With DFT-PBEsol, we obtain for Si a compression modulus of 94 GPa. In the lab, it shows a bulk modulus of 99 GPa (diamond).